Simulation summary

Ga3NAsSb (Cm, #8) / r2SCAN+SOC / calculated band gap: 0.00 eV
Sn3SiGe4C8 (Fmm2, #42) / r2SCAN / mean atomic volume: 13.1 A^3/atom
SrPd2InSi (100) surface (P4/nmm, #129), slab thickness = 8.7 Å / rev-vdW-DF2 (remark: doubtful: it includes the strain energy of another functional's geometry) / surface energy σ: 1.02 J/m²
Cs2RuCl6 (110) surface (Fm-3m, #225), slab thickness = 10.7 Å / HSE06 / magnetic moment per atom: 0.22 μB/atom
Mg2YPd (001) surface (Cmcm, #63), slab thickness = 8.2 Å / HSE06 (remark: doubtful: it includes the strain energy of another functional's geometry) / surface energy σ: 0.99 J/m²
K2Li2ThS4 (C2/m, #12), Ca at the K position, 1 of 8 replaced / PBEsol (remark: doubtful: the moment doesn't fit the electron count, so bands are partly filled on this k-mesh) / total spin moment per cell: 0.556 μB / highest spin moment of any atom: 0.089 μB
Hf6C (P-31m, #162), Ge at the C position, 1 of 4 replaced / PBEsol / substitutional energy: 2.75 eV
LaPdGe2 (Cmcm), (001) surface, 6.6 Å film / PBEsol / calculated band gap: 0.00 eV
ZnSnSbBi (11-20) surface (R3m, #160), slab thickness = 4.5 Å / EV93 / E_vac − E_VBM: 4.24 eV
Sc2In3N5 (R3m, #160) / PBEsol (remark: without LO-TO splitting) / highest Γ-point phonon frequency: 657 1/cm
SnHgS2 (11-20) surface (P-3m1, #164), slab thickness = 5.4 Å / rev-vdW-DF2 / surface energy σ: 0.53 J/m²
YPd5Si (P4/mmm, #123) / WC / near-Fermi-level density of states (DOS, window half-width ≈ 0.4 eV): 0.173 states/eV per atom
HgZn3Se2Te2 (P3m1, #156), Bi at the Se position (next to 4 Zn), 1 of 8 replaced / LDA (remark: doubtful: it includes the strain energy of another functional's geometry) / substitutional energy: 2.39 eV
K2TiO3 (Cmcm, #63), vanadium at the Ti position, 1 of 6 replaced / r2SCAN+D3(BJ)-ATM / calculated electronic gap between occupied and empty levels: 1.609 eV
MgLa2Pd3As4 (P-4m2, #115), neutral Pd vacancy (4-fold site), vs. pure elements, 40 atoms/cell / optB88-vdW (remark: doubtful: it includes the strain energy of another functional's geometry) / defect formation energy: 1.04 eV
RaAgSF (P4/nmm), Cd substituting for Ag, 1 in 8 / N12 / calculated max. energy gap near E_F: 1.324 eV / calculated electronic gap between occupied and empty levels: 0.000 eV
YTaO4 (110) surface (I41md, #109), slab thickness = 4.9 Å / PBEsol / electron affinity (EA): 3.29 eV
MgNiO3 (001) surface (Pnma, #62), slab thickness = 7.3 Å / r2SCAN / surface energy σ: 1.69 J/m²
Co2SnGe (001) surface (P21/c, #14), slab thickness = 8.1 Å / r2SCAN / work function: 4.47 eV
ZrCoSi (001) surface (Pnma, #62), slab thickness = 10.6 Å / SG4 (remark: doubtful: it includes the strain energy of another functional's geometry) / surface energy σ: 2.86 J/m²
InGa3TeSe3 (P1, #1), As at the Se position (site 6 of 6), 1 of 12 replaced / HSE06+D3(BJ) / calculated max. energy gap near E_F: 0.379 eV / calculated electronic gap between occupied and empty levels: 0.000 eV
Sc2IrO6 (001) surface (P42/mnm, #136), slab thickness = 14.0 Å / r2SCAN / work function: 3.92 eV
Pt2CuAl6 (Immm, #71) / PBEsol / near-Fermi-level density of states (DOS, window half-width ≈ 0.4 eV): 0.394 states/eV per atom
FeCo4 (110) surface (I4/m, #87), slab thickness = 8.8 Å / HSE06 (remark: doubtful: it includes the strain energy of another functional's geometry) / surface energy σ: 2.52 J/m²
thortveitite-type In2Si2O7, Mn at the In position, 1 of 6 replaced / r2SCAN / total spin moment per cell: 4 μB / highest spin moment of any atom: 3.512 μB
Cs2PtF6 (P-3m1, #164) / PBEsol / enthalpy of formation: -2.19 eV/atom
TiCu3Ni2 (R3m, #160) / EAM (force field) / highest Gamma-point phonon wavenumber of the calculated cell: 412.6 1/cm / TiCu5–TiNi5 mixing energy (F-43m endmembers as reference): 34.77 meV/atom
LaCuO3 (R-3c) / r2SCAN / near-Fermi-level density of states (DOS, window half-width ≈ 0.4 eV): 0.247 states/eV per atom
HfNi2B2 (I4/mmm), Ti substituting for Hf, 1 in 5 / r2SCAN+SOC / substitutional energy: 0.38 eV
SrMgZn2F8 (Cmmm, #65) / WC (remark: doubtful: it includes the strain energy of another functional's geometry) / enthalpy of formation: -3.03 eV/atom
VCr2Pt8 (001) surface (Immm, #71), slab thickness = 5.8 Å / vdW-DF2 / work function: 5.31 eV
Ba2BiI (R-3m, #166), Ca at the Ba position, 1 of 14 replaced / HSE06 (remark: doubtful: it includes the strain energy of another functional's geometry) / substitutional energy: 0.58 eV